| Formula | Space group | System | Method | Remark | Result |
|---|---|---|---|---|---|
| a-InGaZnO4 (6.9 OH/nm²) | - | band of the wag of SiH2 bonded to two O (mixed with the antisymmetric Si-O stretch of O bonded to Ga and Si; one mode per cell) at the reacting site after the step O-H* + O-SiH3* → (O)2SiH2* + H2 (earlier: SiH3(NiPr2) binds at O-H and loses NiPr2 as HNiPr2), 1.2 nm² per periodic cell | r²SCAN+rVV10 | such values missed their lab check in r2SCAN+rVV10; one small patch, and a learned potential made the glass; the product may have lower forms | ν̃_harm 938 cm^-1 |
| amorphous In-Ga-Zn oxide (In:Ga:Zn = 1:2:1) | - | O atom (bonded to 2 Ga and 1 Zn; 3.70 Å from the defect) at interstitial H (charge +1; as a hydroxyl; nearest metals In at 2.6 Å, Zn at 2.7 Å, In at 2.8 Å, Zn at 2.9 Å and In at 3.0 Å) | DFT (r2SCAN) | not checked against measurements; a learned potential made the glass; without the cell's charged background, about 0.2 eV higher per unit of positive charge; with the core hole its sign may differ | ΔEB(O 1s, initial state) with respect to the pristine-film O average 0.26 eV; change in the atom's initial-state O 1s binding energy on introducing the defect 0.04 eV |
| α-cristobalite SiO2(101) surface with 4.9 single silanol groups/nm² | - | reaction O-H* + ScCp3 → O-Sc(C5H5)2* + CpH (first ligand exchange), A_cell = 1.63 nm² | RPBE//r²SCAN+rVV10 | r2SCAN+rVV10 missed its lab check on barriers | ΔE‡, largest minimum-to-saddle rise 0.39 eV; saddle-point energy relative to the reactant asymptote 0.78 eV; E(TS) − E(adsorbed products) 0.97 eV; overall activation energy (maximum energy increase from any state to any later state, including desorption) 0.78 eV |
| decomposition of surface-bound HCOOH to surface-bound COOH and H on Mo(321) with 9.0 coadsorbed CO per nm² | - | slab cell with a surface area of 1.11 nm² | rev-vdW-DF2 | this method missed its lab check on clean surfaces' barriers; the surface itself rearranges; the layer has a lower arrangement that the search missed; the layer rearranges into a higher form than its reference, and a lower one may exist; the search may have missed a lower arrangement of the layer | Ea from the adsorbed reactant 0.59 eV |
| Nb/Rh(111) (single adatom) | - | - | DFT-PBEsol | the same calculation in r2SCAN+rVV10 missed its lab check on barriers | lowest-barrier direction's hop activation energy 0.392 eV |
| 4H-SiC | - | Ir interstitial (Ir_i), 4H polytype, charge +3, atom: Ir with 6 C at 2.18 to 2.21 Å and 6 Si at 2.20 to 2.69 Å, part of the defect | r²SCAN ΔSCF | such values missed their lab check, which had only other elements; the frozen core may make Ir's shifts too large | Ir 4f XPS chemical shift vs. Ir on the Si site (q = +1) 1.57 eV; Ir 4f initial-state CLS vs. Ir_Si (q = +1) 1.55 eV; final-state component of the Ir 4f CLS (vs. Ir_Si with q = +1) 0.02 eV |
| clean Al(111) | - | O atom (bonded to H and C, and to Al of the surface) of intact adsorbed hexafluoroacetylacetone (enol), θ = 0.91 nm⁻² | r²SCAN ΔSCF on r²SCAN+rVV10 geometries | its lab check passed, but had no case like this | BE(O 1s) relative to the Fermi edge with single-line experimental calibration 533.86 eV |
| amorphous indium gallium oxide with an atomic In:Ga ratio of 1:5 | - | O atom (of a hydroxyl; neighbours Ga at 1.87 Å (which has 5 O), Ga at 2.14 Å (5 O); H at 0.971 Å; 0.97 Å from the defect) at interstitial H (charge -1; as a hydroxyl; nearest metals Ga at 2.3 Å, Ga at 2.8 Å, Ga at 2.8 Å, Ga at 2.8 Å and Ga at 3.2 Å) | LAK on r²SCAN geometries | such values missed their lab check; a learned potential made the glass; the structure isn't a minimum in HSE06; metals trap two of the electrons, and in HSE06 such forms are almost never as stable as charge +1; the sign means little, as η is near 1 | NQCC C_Q for ¹⁷O 6.36 MHz; quadrupolar asymmetry parameter ηQ 0.99 |
| Ga3AlP4 | P-43m | Zn on Al's site, an ordered alloy, with the pure elements as reservoirs | hybrid DFT (HSE06) | not checked against measurements | defect formation enthalpy with the Fermi energy at midgap 0.89 eV; most stable charge state with the Fermi level at midgap -1 e; E_f(q = -1, EF = E_VBM) 2.03 eV |
| amorphous InGaZnO_x (In/Ga/Zn molar ratio 1/4/1) | - | O atom (bonded to 1 In and 2 Ga; to 3 Ga without the defect; 3.27 Å from the defect) at an O vacancy holding one H (charge -1; as H on metal; the missing O was bonded to 3 Ga; nearest metals Ga at 1.5 Å, Ga at 2.1 Å, Ga at 2.4 Å, Ga at 3.7 Å and Ga at 3.8 Å) | HSE06 on r²SCAN geometries | such values missed their lab check; a learned potential made the glass; metals trap two of the electrons, and in HSE06 such forms are almost never as stable as charge +1 | NQCC C_Q for ¹⁷O 5.68 MHz |
| pre-reaction complex of the gas-phase oxidative addition Mo(CH2CHCHCH2)2 + HCl → MoH(CH2CHCHCH2)2Cl | - | in the S = 1 spin state | ωB97X-D3(BJ) | - | Cl–H distance (bond broken in the reaction) 1.30 Å; bond order (Mayer) of the Cl–H bond broken on going from reactants to products 0.92; Mo–Cl separation for the bond created by the reaction 4.03 Å; Mayer bond order (MBO) of the Mo–Cl bond created during the reaction 0.04; Mo–H separation for the bond created by the reaction 2.81 Å; Mayer bond order (MBO) of the Mo–H bond created during the reaction 0.03 |
| monoclinic ZrO2 | P21/c | Se-for-O substitution (SeO), O site with 3 Zr ligands, mean bond length 2.09 Å, net spin moment 1 μB when the charge is +1 and 0 μB when it is 0 | DD-r²SCAN | it has rearranged away from the named sites; one charge is never the lowest (negative U); the host also self-traps holes; such values missed their lab check | photon energy of vertical emission on hole capture at charge 0, if radiative 1.33 eV; Franck-Condon photoionization energy for hole release from charge +1 3.60 eV |